{"compound": "As2OSe2", "space_group": "C2/m", "method": "LDA", "minimum optical phonon frequency ω_min at the Γ point (imaginary modes negative) [cm⁻¹]": -87.13}
{"compound": "In2Ga4PAs5", "space_group": "Pmm2", "system": "-3.6% uniaxial strain along [001]", "method": "PBEsol", "minimum optical phonon frequency ω_min at the Γ point (imaginary modes negative) [cm⁻¹]": 48.39}
{"compound": "Nb2V", "space_group": "I4/mmm", "system": "using the VMo2 cell parameters", "method": "BEEF-vdW", "minimum optical phonon frequency ω_min at the Γ point (imaginary modes negative) [cm⁻¹]": 193.5}
{"compound": "Cu2Al2SeS3", "space_group": "C2", "method": "PET-OMAD-S (machine-learned potential)", "minimum optical phonon frequency ω_min at the Γ point (imaginary modes negative) [cm⁻¹]": 65.79}
{"compound": "PtRu3", "space_group": "Pm-3m", "system": "using the Fe3Pt cell parameters", "method": "HSEsol", "minimum optical phonon frequency ω_min at the Γ point (imaginary modes negative) [cm⁻¹]": 154.4}
{"compound": "cubic CrBaO3", "method": "r²SCAN", "remark": "not the ground state; doubtful", "minimum optical phonon frequency ω_min at the Γ point (imaginary modes negative) [cm⁻¹]": -64.94}
{"compound": "Sr2OPo", "space_group": "P4/nmm", "system": "under +1.5% shear between [001] and [110]", "method": "r²SCAN", "minimum optical phonon frequency ω_min at the Γ point (imaginary modes negative) [cm⁻¹]": 40.37, "⟨ε_∞⟩": 5.282, "zero-frequency electronic refractive index (directional average)": 2.298}
{"compound": "IrLaH6", "space_group": "R-3m", "system": "-2.4% isotropic strain within the (11-20) plane", "method": "PBEsol", "minimum optical phonon frequency ω_min at the Γ point (imaginary modes negative) [cm⁻¹]": 80.69, "⟨ε_∞⟩": 7.649, "zero-frequency electronic refractive index (directional average)": 2.766}
{"compound": "Ba2LaNbO6", "space_group": "I4/m", "system": "+0.8% uniaxial strain along [100]", "method": "PBEsol", "minimum optical phonon frequency ω_min at the Γ point (imaginary modes negative) [cm⁻¹]": -62.02}
{"compound": "Cd4HgSTe4", "space_group": "R3m", "method": "PBEsol", "minimum optical phonon frequency ω_min at the Γ point (imaginary modes negative) [cm⁻¹]": 17.96}
{"compound": "Sr2ZnAl", "space_group": "R3m", "method": "PET-OMat-S (machine-learned potential)", "minimum optical phonon frequency ω_min at the Γ point (imaginary modes negative) [cm⁻¹]": 64.11}
{"compound": "IrAl2", "space_group": "P-62m", "method": "PBEsol", "minimum optical phonon frequency ω_min at the Γ point (imaginary modes negative) [cm⁻¹]": 95.34, "phonon-limited basal-plane resistivity at 300 K [μΩ cm]": 8.679, "e-ph resistivity at 300 K (I ∥ c) [μΩ cm]": 16.82, "electron-phonon coupling strength λ": 0.189, "electron mean free path (EMFP) at 300 K [nm]": 20.08}
{"compound": "Al2Ga4P5Sb", "space_group": "P3m1", "method": "PBEsol", "minimum optical phonon frequency ω_min at the Γ point (imaginary modes negative) [cm⁻¹]": 38.44}
{"compound": "ZnPdZr4", "space_group": "P4/mmm", "method": "PBEsol", "minimum optical phonon frequency ω_min at the Γ point (imaginary modes negative) [cm⁻¹]": 87.24}
{"compound": "NiLaCa2Sr", "space_group": "P4/mmm", "system": "(100) biaxial strain, ε_∥ = -2.25%, ε_⊥ = 0", "method": "HSE06", "minimum optical phonon frequency ω_min at the Γ point (imaginary modes negative) [cm⁻¹]": 53.80}
{"compound": "NbLiSO6", "space_group": "R3", "method": "PBEsol", "minimum optical phonon frequency ω_min at the Γ point (imaginary modes negative) [cm⁻¹]": 172.9, "⟨ε_∞⟩": 5.738, "mean κ_lat (T = 300 K) [W m⁻¹ K⁻¹]": 5.694, "κ_lat ⊥ c at 300 K [W m⁻¹ K⁻¹]": 5.636, "lattice thermal conductivity κ_L along c at 300 K [W m⁻¹ K⁻¹]": 5.810, "average κ_L at 300 K (isotopically pure) [W m⁻¹ K⁻¹]": 5.701}
{"compound": "Hf2CuPd", "space_group": "Fm-3m", "method": "LDA", "minimum optical phonon frequency ω_min at the Γ point (imaginary modes negative) [cm⁻¹]": 98.28}
{"compound": "Ge2LaNbO6", "space_group": "R3", "method": "rVV10", "minimum optical phonon frequency ω_min at the Γ point (imaginary modes negative) [cm⁻¹]": -30.95}
{"compound": "Cd2Hg3STe4", "space_group": "Cm", "system": "-0.8% uniaxial strain along [010]", "method": "N12", "minimum optical phonon frequency ω_min at the Γ point (imaginary modes negative) [cm⁻¹]": 17.66}
{"compound": "RbKAu2SeS", "space_group": "Amm2", "system": "-1% biaxial strain in the (001) plane", "method": "PBEsol", "minimum optical phonon frequency ω_min at the Γ point (imaginary modes negative) [cm⁻¹]": 26.32, "⟨ε_∞⟩": 4.936, "zero-frequency electronic refractive index (directional average)": 2.222}
{"compound": "Pt5Rh", "space_group": "C2/m", "method": "SevenNet-0 (machine-learned potential)", "minimum optical phonon frequency ω_min at the Γ point (imaginary modes negative) [cm⁻¹]": 51.08}
{"compound": "Al4Cu4Mo3V", "space_group": "I4mm", "method": "PBEsol", "minimum optical phonon frequency ω_min at the Γ point (imaginary modes negative) [cm⁻¹]": 17.46}
{"compound": "Ca4TeSeF4", "space_group": "Cmmm", "system": "+3% isotropic strain within the (001) plane", "method": "r²SCAN", "minimum optical phonon frequency ω_min at the Γ point (imaginary modes negative) [cm⁻¹]": 49.09}
{"compound": "Pt3Nb2", "space_group": "Immm", "method": "PBEsol", "minimum optical phonon frequency ω_min at the Γ point (imaginary modes negative) [cm⁻¹]": 85.68}